Simulation summary

crystal  space group  case  functional  remark  result
fluorite calcium fluoride  -  bismuth replacing calcium  r2SCAN with HSE06 band edges  a further charge may be stable  q_min (lowest stable charge state) -3 e
Ru substituting for Ti at the coincidence interface of C54 TiSi2(001) with Si-terminated 3C-SiC(111)  -  substituting on the most open Ti site, one solute atom per 0.59 nm², matched at 3:7 surface cells, rotated by 10.7°, SiC strained by 1.6% and 1%, with a the shortest axis and c the longest  DFT (r2SCAN)  not checked against measurements; an idealized interface, with no sites tried inside the SiC  segregation energy relative to a substitutional site in bulk TiSi2 (negative = favorable segregation) 0.75 eV
MgO (magnesium oxide)  -  chromium replacing magnesium, 1×10^20 uncharged defects per cm³, each with 4 unpaired electrons  r2SCAN + T-matrix and Boltzmann transport  this method missed its lab check; leaves out scattering by the defect's spin or reorientation; may not be converged in the phonon mesh  κ_L (300 K, defect mass perturbation only) 47.5 W m⁻¹ K⁻¹; lattice thermal conductivity at room temperature with defect scattering from force-constant changes only 45.9 W m⁻¹ K⁻¹
Be substituting for Ru in amorphous Ru80P20  -  site average  PBEsol on r2SCAN geometries  not checked against measurements; a learned potential made the glass  E_sub (vs. bulk Be and bulk Ru) -0.34 eV
the reaction WO2Cl2* → WOCl2* + O* on Si-terminated tetragonal WSi2(112) precovered with 8.0 Cl per nm²  -  1.24 nm² cell  rev-vdW-DF2  this method missed its lab check on clean surfaces' barriers; the layer has a lower arrangement that the search missed; the surface itself rearranges; the layer rearranges into a higher form than its reference, and a lower one may exist; may include a further rebuilding of the surface  transition-state energy referenced to the vapour-phase reactant 0.18 eV; TS energy shift, covered minus clean surface, gas-referenced 2.03 eV
AlN (aluminum nitride)  -  germanium replacing aluminum neighboring an aluminum vacancy, charge 0, spin 1, about C1 symmetry, nucleus: Al with 4 N at 1.87 to 1.90 Å, 3.17 Å from the atom with the most spin  hybrid DFT (HSE06)  -  ²⁷Al C_Q 3.92 MHz; asymmetry of the EFG tensor 0.14; site spin magnetisation (Voronoi-cell integration) 0.000 electrons; l = 0 projected spin population in the atom's PAW sphere -0.003 electrons; p-orbital spin population in the atom's PAW sphere -0.005 electrons; d-orbital spin population in the atom's PAW sphere 0.004 electrons
indium aluminum arsenide (InAl3As4)  P-43m  selenium replacing arsenic, atomically ordered alloy, each species in equilibrium with its pure elemental phase  hybrid DFT (HSE06)  not checked against measurements  formation energy (E_F = E_g/2) -0.28 eV; stable charge state q at midgap E_F 1 e; E_f(q = +1, E_F = E_VBM) -1.35 eV
slab of Pca2_1 Hf0.5Zr0.5O2(111) in contact on both sides with the (111) surface of short-circuited platinum electrodes  -  6 cation planes thick, ordered alloy, fcc Pt strained to fit the film, abrupt single-domain model, polarization counted from cubic fluorite, with Si in place of all the outermost cations at its top interface, polarized away from the top interface  PBEsol on r2SCAN+rVV10 geometries  not checked against measurements; an electrode reconstructed; rough, as the potential in the film isn't linear; the film became distorted at an interface; an electrode reconstructed in the reference capacitor  ΔΦ_Bn (top interface, vs. stoichiometric interface) 1.06 eV